DFT results

PBEsol on HSE06 geometries run on Si-I, In_Si-Al_Si, charge -1, spin 1/2, about C3v symmetry, nucleus: Si with 3 Si at 2.33 to 2.34 Å and 1 In at 2.52 Å, 4.17 Å from the atom with the most spin, mean of 3 alike (remark: the isotropic part lacks core polarization) finished: isotropic ²⁹Si hyperfine coupling a = -3.84 MHz, axial ²⁹Si hyperfine coupling b (A∥ = a + 2b) = -3.52 MHz
LAK on r²SCAN geometries run on a-In–Ga–Zn–O with cation ratio In:Ga:Zn = 1:3:2, Ga atom (bonded to 5 O at 1.87 to 2.00 Å) (the lower in coupling of 2 such), defect-free, melt-quenched sample 7 (remark: such values missed their lab check; a learned potential made the glass) finished: quadrupole coupling C_Q of ⁷¹Ga = -20.6 MHz
ωB97X-D3(BJ) run on gaseous ZrCp(OH)3⁺, doublet, cation of: (cyclopentadienyl)trihydroxozirconium finished: lowest Hirshfeld spin population on one hydroxo ligand = 0.00, highest Hirshfeld spin population on one hydroxo ligand = 0.06
r²SCAN run on interstitial C at the metastable form of the coincidence interface of Al-terminated θ-CuAl2(001) with N-terminated WC-type TaN(0001), interfacial solute density of one atom per 1.08 nm², 3:15 surface cells in coincidence at 15°, TaN side strained by 0.1% and -3.7% (remark: not checked against measurements; an idealized interface, with no sites tried inside the TaN; the clean interface may be only metastable; a lower structure may exist; the fracture surfaces are metastable; a lower, rearranged form isn't counted; the conductor would break within itself first) finished: free-surface segregation energy from an interstitial site in bulk CuAl2 (negative if bound) (solute on the TaN fracture surface) = -0.29 eV
r²SCAN+rVV10 run on unsupported 6-cation-layer ZrO₂ (001) slab cleaved from the tetragonal P42/nmc phase, indexed with a = 3.6 Å, b = 3.6 Å, c = 5.2 Å, coverage of 1 HCl per 26 Å² on each surface (remark: not checked against measurements; the film left that phase as it relaxed, and what it became depends on the search) finished: mean bond length of Cl bound to 2 cations (at the surface) = 2.63 Å, mean Bader charge of Cl bound to 2 cations (at the surface) = -0.66 e, mean bond length of O bound to 2 cations (at the surface) = 1.98 Å, mean Bader charge of O bound to 2 cations (at the surface) = -1.22 e, mean bond length of O bound to 3 cations (at the surface) = 2.09 Å, mean Bader charge of O bound to 3 cations (at the surface) = -1.30 e
ωB97M-V//r²SCAN+rVV10 run on methylated amorphous SiO₂ with 2.8 Si-CH₃/nm² and 1.4 OH/nm² (model of SiOCH), reaction O-H* + Ru(C6H6)(chd) → O-Ru(chd)(C6H6·H)* (Ru(C6H6)(chd) = (benzene)(1,3-cyclohexadiene)ruthenium), 1.45 nm² periodic slab model (remark: not checked against measurements; one patch of a glass that a learned potential made; the slab may have a lower form) finished: reaction energy (from the separated reactants to the adsorbed products) = 0.00 eV
LAK ΔSCF on r²SCAN geometries run on a-InGaZnO₄ at a low density of 4.75 g/cm³, O atom (neighbours Ga at 1.86 Å (which has 4 O), In at 2.13 Å (5 O), In at 2.24 Å (5 O), In at 2.25 Å (5 O); 2.49 Å from the defect) at an O vacancy holding two H (charge 0; as two H on metals; the missing O was bonded to 2 In and 1 Ga; nearest metals Ga at 1.7 Å, In at 2.0 Å, In at 2.4 Å, Ga at 3.3 Å and Zn at 3.8 Å) (remark: not checked against measurements; a learned potential made the glass) finished: core-level O 1s binding-energy shift (relative to its element's mean in the defect-free film) = -0.01 eV
harmonic transition-state theory on optB88-vdW//rev-vdW-DF2 run on decomposition of surface-bound MoO₂Br₂ to surface-bound MoO₂Br and Br on Mo(110) with 10.7 coadsorbed O atoms per nm², periodic surface cell of 1.12 square nanometres (remark: the same calculation in rev-vdW-DF2 missed its lab check on clean surfaces' barriers; the layer has a lower arrangement that the search missed; the barrier may be too high, as the path starts above the reactants' lowest state; the layer rearranges into a higher form than its reference, and a lower one may exist) finished: log10 of the reaction probability per collision from the gas (300 °C, if the layer doesn't block it) = 0.0
r²SCAN+rVV10//rev-vdW-DF2 run on Sc(Me-amd)3 adsorbed on Al/Sc-terminated Al3Sc(111), Me-amd: N,N'-dimethylacetamidinate (remark: the same calculation in rev-vdW-DF2 missed its lab check) finished: adsorption energy (negative if bound) = -2.74 eV, formation energy (against Sc(s), CH4(g), NH3(g) and H2(g)) = 8.84 eV
HSE06+rVV10 on r²SCAN+rVV10 geometries run on one Pt atom on free-standing single-layer h-BN with a tetravacancy (one N and its three neighbours) where O replaces each of the 6 rim atoms (remark: not checked against measurements) finished: barrier to pass through the sheet from where it lands = 0.72 eV
optB88-vdW//rev-vdW-DF2 run on the reaction IrF6* → IrF5* + F* on Ir(111) precovered with 11.6 Al per nm², 1.03 nm² cell (remark: the same calculation in rev-vdW-DF2 missed its lab check on clean surfaces' barriers; the surface itself rearranges; an adsorbed state may be short-lived; it may split as it lands; the search may have missed a lower arrangement of the layer; no saddle was found on the path; further bonds break past the saddle) finished: energy of the proposed path's top above the adsorbed reactant = 0.00 eV
HSE06-D3(BJ)//r²SCAN+rVV10 run on non-crystalline Si₃N₄ with 4.3 surface NH₂ and 4.3 surface NH per square nanometer, reaction [C5H7O2]* + TiCl4 → Cl* + [C5H7O2]TiCl3 at a full inhibitor layer of acetylacetone (enol) (bound by Hacac + NH2* → C5H7O2* + NH3; 3.4 per nm²), less one molecule per cell,, 1.16 nm² periodic slab model (remark: not checked against measurements; its edge-sharing tetrahedra may be unusually reactive; one patch of a glass that a learned potential made; the slab has a lower form) finished: transition-state energy (relative to the separated reactants) = 1.66 eV, activation barrier (from the adsorbed state) = 2.75 eV, reaction energy (from the separated reactants to the adsorbed products) = 0.05 eV, reaction energy (from the separated reactants to the separated products) = -0.14 eV
DD-r²SCAN run on theta-Al2O3 [C2/m], interstitial H next to interstitial H, in its lowest form at each charge (remark: the pair may not be bound; not checked against measurements) finished: transition level above valence band (+2/0) = 4.61 eV, pressure coefficient of the transition level's height above the valence band (+2/0) = 2 meV/GPa, pressure coefficient of the transition level's depth below the conduction band (+2/0) = 43 meV/GPa
ωB97M-V/SMD//B3LYP-D4 with no outer waters run on aqueous conversion of [Zn(OH)3(H2O)]⁻ (distorted tetrahedral, singlet) to [Zn(OH)3]⁻ (trigonal planar, singlet), mass-balanced with liquid-phase water (remark: not checked against measurements) finished: standard Gibbs energy change at 25 °C = 5.5 kJ/mol
RPBE//rev-vdW-DF2 run on reaction RuOF4(g) + 1/2 chd(g) → Ru(s) + 1/3 C6H6(g) + CF2O(g) + 2 HF(g), chd: 1,3-cyclohexadiene (remark: this method missed its lab check, putting depositions too far uphill) finished: electronic reaction energy = -2.89 eV, reaction free energy with each gas at 1 bar (200 °C) = -4.14 eV, reaction free energy with each gas at 1 bar (300 °C) = -4.38 eV, reaction free energy with each gas at 1 bar (400 °C) = -4.63 eV
PBEsol on HSE06 geometries run on SiO2 on Si(001) (model 4), model's 107 O atoms bonded to two Si in the amorphous SiO2 in a stack (remark: atoms' shifts narrowly missed their lab check; one small model of the interface) finished: mean initial-state O 1s binding-energy shift (relative to the mean line inside the amorphous SiO2) = 0.01 eV, lowest initial-state O 1s binding-energy shift (relative to the mean line inside the amorphous SiO2) = -0.25 eV, highest initial-state O 1s binding-energy shift (relative to the mean line inside the amorphous SiO2) = 0.47 eV